First-principles data

formula & symmetry & case & method & remark & ΔE$_{rxn}$ per atom removed (overall reaction) [eV] \\
\hline
(10-14) NiCl$_{2}$ surface & - & reaction Ni* + 2 Cl* + 2 NMe3(g) → Ni vacancy + NiCl2(NMe3)2(g) at a top Ni atom (originally bonded to 5 Cl), 1.44 nm² cell & HSE06-D3(BJ)//r2SCAN+rVV10 & not checked against measurements & 0.74 \\
AlF$_{3}$ in its bulk form & R-3c & etch reaction AlF3(s) + 3 NH3(g) → Al(NH2)3(g) + 3 HF(g) & r2SCAN+rVV10 & - & 6.49 \\
fluorinated α-phase Al$_{2}$O$_{3}$(0001) with 15.3 F per square nanometre & - & reaction Al* + 3 F* + 3 SiI4(g) → Al vacancy + AlI3(g) + 3 SiFI3(g) at a top Al atom (originally bonded to 3 O and 3 F), 1.37 nm² cell & HSE06-D3(BJ)//r2SCAN+rVV10 & r2SCAN+rVV10 missed its lab check on which materials etch & 4.04 \\
ZnO in its bulk form & P63mc & etch reaction ZnO(s) + 2 HCl(g) + PEt3(g) → ZnCl2(PEt3)(g) + H2O(g) & ωB97M-V//r2SCAN+rVV10 & only r2SCAN+rVV10 has a lab check's verdict & -1.13 \\
HfF$_{4}$(100) plus one HfF$_{4}$ unit & - & reaction Hf* + 4 F* + CH4(g) → HfF3(CH3)(g) + HF(g) at the added Hf atom (originally bonded to 6 F), 1.52 nm² cell & rev-vdW-DF2//r2SCAN+rVV10 & r2SCAN+rVV10 missed its lab check on which materials etch & 3.59 \\
bulk GaF3 & R-3c & etch reaction GaF3(s) + 3 Hacac(g) → Ga(acac)3(g) + 3 HF(g) & r2SCAN+rVV10 & - & 1.65 \\
(100) HfF$_{4}$ surface & - & reaction Hf* + 4 F* + 2 Al(CH3)3(g) → Hf vacancy + HfF2(CH3)2(g) + 2 AlF(CH3)2(g) at a top Hf atom (originally bonded to 6 F), 1.52 nm² cell & HSE06-D3(BJ)//r2SCAN+rVV10 & r2SCAN+rVV10 missed its lab check on which materials etch & 3.60 \\
(110) ZnF$_{2}$ surface & - & reaction Zn* + 2 F* + CH3OH(g) → Zn vacancy + ZnF(OCH3)(g) + HF(g) at a top Zn atom (originally bonded to 5 F), 1.65 nm² cell & ωB97M-V//r2SCAN+rVV10 & r2SCAN+rVV10 missed its lab check on which materials etch & 4.24 \\